Computed values

Task: estimate the r²SCAN result for AcMgTlH (P4/nmm, no. 129).
Answer: Ac 6d orbital occupancy per atom 2.1, E_F-referenced center of mass of the occupied Ac 6d partial DOS -2.64 eV, Ac 5f orbital occupancy per atom 0.4, E_F-referenced center of mass of the occupied Ac 5f partial DOS -2.66 eV, Tl 6s orbital occupancy per atom 1.4 and E_F-referenced center of mass of the occupied Tl 6s partial DOS -6.84 eV

Task: estimate the r²SCAN+rVV10 result for C₁₆H₁₅NOS (Cc, no. 9).
Answer: C 2p orbital occupancy per atom 2.8, occupied C 2p band centre relative to the VBM -4.81 eV, H 1s orbital occupancy per atom 0.7, occupied H 1s band centre relative to the VBM -5.58 eV, O 2p orbital occupancy per atom 4.7 and occupied O 2p band centre relative to the VBM -2.96 eV

Task: estimate the r²SCAN result for Ti₂Pd₉Bi (P4/mmm, no. 123).
Answer: Ti 3d orbital occupancy per atom 2.6, E_F-referenced center of mass of the occupied Ti 3d partial DOS -2.86 eV, Pd 4d orbital occupancy per atom 9.3, E_F-referenced center of mass of the occupied Pd 4d partial DOS -3.32 eV, Bi 6s orbital occupancy per atom 1.7 and E_F-referenced center of mass of the occupied Bi 6s partial DOS -11.52 eV

Task: estimate the r²SCAN result for YbOsB₂ (Pnma, no. 62).
Answer: Yb 5d orbital occupancy per atom 2.1, E_F-referenced center of mass of the occupied Yb 5d partial DOS -3.81 eV, Yb 4f orbital occupancy per atom 13.5, E_F-referenced center of mass of the occupied Yb 4f partial DOS -0.58 eV, Os 5d orbital occupancy per atom 6.7 and E_F-referenced center of mass of the occupied Os 5d partial DOS -3.32 eV

Q: What does r²SCAN give for MnIr2Te6 (C2/m)?
A: The Mn 3d orbital occupancy per atom is 5.5, the E_F-referenced center of mass of the occupied Mn 3d partial DOS is -3.36 eV, the Ir 5d orbital occupancy per atom is 8.1, the E_F-referenced center of mass of the occupied Ir 5d partial DOS is -3.06 eV, the Te 5s orbital occupancy per atom is 1.9 and the E_F-referenced center of mass of the occupied Te 5s partial DOS is -11.87 eV.

Task: estimate the r²SCAN+rVV10 result for barium hydrosulfide (P3̄m1, no. 164).
Answer: Ba 5p orbital occupancy per atom 6.0, occupied Ba 5p band centre relative to the VBM -11.59 eV, H 1s orbital occupancy per atom 0.6, occupied H 1s band centre relative to the VBM -5.39 eV, S 3p orbital occupancy per atom 5.1 and occupied S 3p band centre relative to the VBM -1.47 eV

Q: What does r²SCAN give for AgAu₇In₂Sn₂ (I4/mmm, no. 139)?
A: The In 5p orbital occupancy per atom is 1.9, the E_F-referenced center of mass of the occupied In 5p partial DOS is -3.21 eV, the Sn 5s orbital occupancy per atom is 1.7, the E_F-referenced center of mass of the occupied Sn 5s partial DOS is -6.95 eV, the Sn 5p orbital occupancy per atom is 2.5 and the E_F-referenced center of mass of the occupied Sn 5p partial DOS is -3.35 eV.

Task: estimate the r²SCAN result for MnCu3 (Pmmn).
Answer: Mn 3d orbital occupancy per atom 5.6, E_F-referenced center of mass of the occupied Mn 3d partial DOS -3.17 eV, Cu 3d orbital occupancy per atom 9.8 and E_F-referenced center of mass of the occupied Cu 3d partial DOS -3.21 eV

Task: estimate the r²SCAN result for FeGeOS (P212121).
Answer: Fe 3d orbital occupancy per atom 6.4, occupied Fe 3d band centre relative to the VBM -3.18 eV, Ge 4s orbital occupancy per atom 1.4, occupied Ge 4s band centre relative to the VBM -7.45 eV, Ge 4p orbital occupancy per atom 1.6 and occupied Ge 4p band centre relative to the VBM -4.60 eV

Task: estimate the r²SCAN result for MgHg(SO4)2 (C2/m).
Answer: Hg 5d orbital occupancy per atom 9.9, occupied Hg 5d band centre relative to the VBM -4.81 eV, S 3p orbital occupancy per atom 1.2, occupied S 3p band centre relative to the VBM -6.30 eV, O 2p orbital occupancy per atom 5.0 and occupied O 2p band centre relative to the VBM -3.12 eV

Task: estimate the r²SCAN+rVV10 result for Sc₂SnTe (I4₁/amd, no. 141).
Answer: Te 5s orbital occupancy per atom 1.7, E_F-referenced center of mass of the occupied Te 5s partial DOS -12.26 eV, Te 5p orbital occupancy per atom 4.6 and E_F-referenced center of mass of the occupied Te 5p partial DOS -3.93 eV

Task: estimate the r²SCAN+rVV10 result for C₁₄H₁₁NO₃S (P1̄, no. 2).
Answer: N 2p orbital occupancy per atom 3.6, occupied N 2p band centre relative to the VBM -6.10 eV, S 3p orbital occupancy per atom 3.7 and occupied S 3p band centre relative to the VBM -3.44 eV

Q: What does r²SCAN+U give for Cd₂FeNpO₆ (P1̄, no. 2)?
A: The Cd 4d orbital occupancy per atom is 9.9, the occupied Cd 4d band centre relative to the VBM is -8.38 eV, the Fe 3d orbital occupancy per atom is 6.1, the occupied Fe 3d band centre relative to the VBM is -3.51 eV, the Np 6d orbital occupancy per atom is 1.8 and the occupied Np 6d band centre relative to the VBM is -5.12 eV.

Q: What does r²SCAN+rVV10 give for C₁₆H₁₅Cl₂NO₂S (P1̄, no. 2)?
A: The C 2p orbital occupancy per atom is 2.9, the occupied C 2p band centre relative to the VBM is -4.32 eV, the H 1s orbital occupancy per atom is 0.7, the occupied H 1s band centre relative to the VBM is -5.25 eV, the O 2p orbital occupancy per atom is 4.8 and the occupied O 2p band centre relative to the VBM is -3.44 eV.

Q: What does r²SCAN give for Ba₂Pd₆GaGe (C2/m, no. 12)?
A: The Ba 5p orbital occupancy per atom is 6.0, the E_F-referenced center of mass of the occupied Ba 5p partial DOS is -13.55 eV, the Pd 4d orbital occupancy per atom is 9.4, the E_F-referenced center of mass of the occupied Pd 4d partial DOS is -2.87 eV, the Ga 4s orbital occupancy per atom is 1.3 and the E_F-referenced center of mass of the occupied Ga 4s partial DOS is -6.85 eV.

Q: What does r²SCAN+rVV10 give for MgAu₂HF₁₁ (P2₁/c, no. 14)?
A: The Au 5d orbital occupancy per atom is 8.2, the occupied Au 5d band centre relative to the VBM is -3.73 eV, the H 1s orbital occupancy per atom is 0.3, the occupied H 1s band centre relative to the VBM is -6.75 eV, the F 2p orbital occupancy per atom is 5.6 and the occupied F 2p band centre relative to the VBM is -2.61 eV.